First-principles data

hexagonal tantalum nitride (TaN) (space group P-6m2, #187), vacancy-assisted Li migration, occupying the Ta lattice site, associated with a missing Ta atom | r2SCAN meta-GGA (remark: not checked against measurements; a structure wasn't relaxed in its final electronic state) | vacancy–solute binding energy, positive for attraction: 0.74 eV
cubic OsAl intermetallic (space group Pm-3m, #221), vacancy-assisted Y migration, occupying the Os lattice site, associated with a missing Os atom | r2SCAN meta-GGA (remark: not checked against measurements) | vacancy–solute binding energy, positive for attraction: 0.27 eV